First-principles data

r2SCAN+SOC run on LaTi2Rh2 (I4/mmm), neutral titanium-site vacancy (VTi), relative to the pure elements, supercell of 25 atoms (remark: doubtful: it includes the strain energy of another functional's geometry) finished: defect formation enthalpy ΔH_f = 2.32 eV
SCAN run on HfTiCr4 (F-43m), neutral hafnium antisite on the chromium site (HfCr), 24-site supercell finished: density of states N(E) averaged over approximately E_F ± 0.4 eV = 0.768 states/eV per atom
optB88-vdW run on Cs2PbCl2Br2 (I4/mmm) finished: V/N = 39.6 Å³/atom
r2SCAN run on Cd8SO4SeTe2 (Pm) finished: mass density = 6.208 g/cm^3, average nearest-neighbor distance = 2.343 Å, unit cell dimension a = 8.483 Å, unit-cell edge length b = 4.168 Å, lattice parameter c = 10.06 Å, lattice parameter β (conventional cell) = 90.14 °
PBEsol run on V3RhPt4 (Amm2) finished: ΔE_f = -0.52 eV/atom
HSE06 run on MnHfSb2 (P-3m1), (10-10) surface, 6.9 Å film finished: density of states N(E) averaged over approximately E_F ± 0.2 eV = 0.356 states/eV per atom, degree of spin polarisation around E_F = 9.68 %, largest atomic spin magnetic moment = 4.211 μB
r2SCAN+D3(BJ)-ATM run on Hf2CN (I4_1/amd), (001) surface plane, 9.1-Å-thick slab (remark: doubtful) finished: work function Φ = 2.79 eV
r2SCAN run on MgTaRh2 (I4/mmm), (100) surface plane, 6.3-Å-thick slab finished: average nearest-neighbor distance = 2.644 Å, slab thickness between the outermost nuclei = 5.046 Å, minimum atomic pair distance r_min = 2.561 Å
PET-OMat-S+D3(BJ) (machine-learned potential) run on Pt4S4SeTe3 (Cm), bromine at the sulfur position (BrS) (site 1 of 3), sublattice concentration 1/12 finished: substitution energy = 0.50 eV
HSE06 run on Ta2Nb10Sn3As (Pmmm), magnesium at the tin position (MgSn) (next to 10 Nb and 2 Ta), sublattice concentration 1/6 finished: density of states N(E) averaged over approximately E_F ± 0.4 eV = 0.785 states/eV per atom
r2SCAN run on L12 Ni3Fe, tantalum at the nickel position (TaNi), sublattice concentration 1/24 (remark: doubtful) finished: cell spin magnetic moment = 39.79 μB
SG4 run on 2H-tantalum diselenide, magnesium at the tantalum position (MgTa), sublattice concentration 1/8 (remark: doubtful: the cells may differ in a second way, such as a distortion that only some of them made, so their differences needn't come from the stated change) finished: density of states N(E) averaged over approximately E_F ± 0.4 eV = 0.581 states/eV per atom
HSE06 run on V2MoAu (P4/mmm), neutral V vacancy, 32-atom cell, from the pure elements (remark: doubtful: it includes the strain energy of another functional's geometry) finished: defect formation enthalpy ΔH_f = 2.06 eV
r2SCAN+SOC run on AlB2-type hafnium diboride (P6/mmm), tantalum at the hafnium position (TaHf), sublattice concentration 1/8 finished: substitution energy = 1.07 eV
vdW-DF2 run on MoRu2Ni (Imm2), (100) surface plane, 8.1-Å-thick slab (remark: doubtful: it includes the strain energy of another functional's geometry) finished: E_surf = 2.04 J/m2
MACE-MPA-0 (machine-learned potential) run on SrAuAs (I4_1md) finished: ΔE_f = -0.89 eV/atom
RPA@r2SCAN run on Na2TaNbO6 (R3) finished: alloy formation enthalpy from the R3c parent compounds NaTaO3 and NaNbO3 = 2.869 meV per atom
vdW-DF run on Hf2NiCu3Al2 (P3m1) finished: calculated bandgap = 0.00 eV
LDA run on Ti2W (I4/mmm), (110) surface, 13.5 Å film finished: calculated bandgap = 0.00 eV
N12 run on Co2ZrSi2 (I4/mmm), zinc at the cobalt position (ZnCo), sublattice concentration 1/10 finished: density of states N(E) averaged over approximately E_F ± 0.4 eV = 0.614 states/eV per atom
PBEsol run on In4TaNb3O16 (C2) (remark: doubtful) finished: m_h* (harmonic average over directions) = 3.086 m_0
PBEsol run on In5Al (Cmmm) (remark: doubtful) finished: density of states N(E) averaged over approximately E_F ± 0.4 eV = 0.471 states/eV per atom
PET-OMat-S (machine-learned potential) run on Cd4PdPtCu6 (R-3m) finished: B_0 = 111 GPa
r2SCAN run on PtAs (P6_3/mmc) finished: V/N = 17.8 Å³/atom
HSE06 run on BaScSn (P4/nmm), (100) surface, 12.4 Å film finished: work function Φ = 2.95 eV
WC run on BaPd2P4 (I4/mmm), sulfur at the phosphorus position (SP), sublattice concentration 1/16 finished: density of states N(E) averaged over approximately E_F ± 0.4 eV = 0.270 states/eV per atom
r2SCAN+D3(BJ) run on Nb3SBr7 (P3m1), 2D slab, 3 ML (remark: doubtful) finished: work function Φ = 6.15 eV
HSE06 run on ZrAu2, (100) thin film, approximately 7 Å thick, with Ag on the outermost Au sites finished: density of states N(E) averaged over approximately E_F ± 0.2 eV = 0.756 states/eV per atom
r2SCAN run on Sc3ZnAl2 (P4/mmm), (101) surface plane, 12.5-Å-thick slab finished: average nearest-neighbor distance = 2.869 Å, slab thickness between the outermost nuclei = 11.29 Å, minimum atomic pair distance r_min = 2.822 Å
r2SCAN run on Pd3AgCu2 (P-3m1), (10-10) surface plane, 9.4-Å-thick slab finished: E_surf = 1.62 J/m2
LDA run on BaHOBr (Pnma), (010) surface plane, 10.8-Å-thick slab finished: EA = 1.88 eV
PBEsol run on LuVO3 (Pnma), (100) surface, 8.3 Å film finished: E_surf = 1.55 J/m2